Calculated properties

With r2SCAN+rVV10, we obtain for monoclinic MnSb<sub>4</sub>Se<sub>7</sub> [Cm] an average manganese spin moment with its induced spin polarisation included of 5 Bohr magnetons.
With r2SCAN+rVV10, we obtain for C16H14CaN2O4 [C2/c] an electron band mass of 8.90 m_e.
Calculations on orthorhombic NbSi<sub>6</sub>Ta<sub>2</sub> [C222] with r2SCAN meta-GGA yield a Ta 5d partial density of states at the Fermi level per eV per Ta atom of 0.66, a Nb 4d partial density of states at the Fermi level per eV per Nb atom of 0.70 and a Si 3p partial density of states at the Fermi level per eV per Si atom of 0.11.
Calculations on tetragonal Cs<sub>4</sub>CuKO<sub>2</sub>S [P4/mmm] with r2SCAN+rVV10 yield a volume of 33 Å^3/atom.
Calculations on Sr6IrAu [C2/m] with r2SCAN+rVV10 yield an imaginary part of the interband dielectric function at 0.5 eV of 42, an imaginary part of the interband dielectric function at 0.75 eV of 30, an imaginary part of the interband dielectric function at 1 eV of 22, an imaginary part of the interband dielectric function at 1.25 eV of 19, an imaginary part of the interband dielectric function at 1.5 eV of 16 and an imaginary part of the interband dielectric function at 2 eV of 9.0.
Calculations on orthorhombic Ca<sub>3</sub>H<sub>2</sub>Sn [Cmcm] with r2SCAN shifted to the HSE06 gap yield a refractive index n along [100] at λ = 589 nm of 3.81, a refractive index n<sub>b</sub> at 589 nm of 3.43 and an index of refraction for c-polarized light (589 nm) of 3.21.
With r2SCAN meta-GGA, we obtain for Ac6UO12 [R-3] an electron density-of-states effective mass of 25 m_e, a 300 K effective density of conduction-band states N<sub>C</sub> of 3.1e+21 per cm³, an E<sub>CB2</sub> − E<sub>CB1</sub> of 0.69 eV, a hole mass of 6.4 m_e, a hole density-of-states effective mass of 18 m_e and a valence band effective density of states N<sub>v</sub> at 300 K of 1.9e+21 per cm³.
Calculations on orthorhombic S<sub>5</sub>SbY<sub>7</sub> [Cmcm] with r2SCAN meta-GGA yield a closest Y–S contact distance of 2.70 Å and a closest Y–Sb contact distance of 3.04 Å.
Calculations on trigonal GeMoO<sub>6</sub>Pa [P-31c] with r2SCAN+U yield a T<sub>CW</sub> of -35 K.
Calculations on tetragonal As<sub>3</sub>La<sub>2</sub>Rh<sub>4</sub>Sn [P-4m2] with r2SCAN meta-GGA yield a C11 of 177 GPa, a C12 of 95.3 GPa, a C13 of 130 GPa, a C33 of 172 GPa, a C44 of 59.0 GPa and a C66 of 42.5 GPa.
Calculations on Zr3Co2In3 [P-62m] with r2SCAN meta-GGA yield a shear elastic modulus of 64.3 GPa, a modulus of elasticity of 162 GPa, a Poisson's ratio of 0.26, a theoretical density of 8.01 g/cm^3, a bulk modulus of 114 GPa and a Ranganathan–Ostoja-Starzewski anisotropy index of 0.12.
Calculations on Pd5ZnSb [P4/mmm] with r2SCAN meta-GGA (remark: metallic, and in good metals electrons carry most of the heat) yield a bulk-to-shear modulus ratio of 3.07, a speed of longitudinal sound waves of 4.59 km/s, a transverse speed of sound of 2.19 km/s, a Debye-averaged speed of sound of 2.46 km/s, a Debye temperature of 288 K and a glass limit of κ<sub>lat</sub> of 0.77 W/m-K.